DFT results

monoclinic HfVSe₂Te₂ (#10) by r2SCAN+D3(BJ) => net spin moment 0.22 Bohr magnetons per atom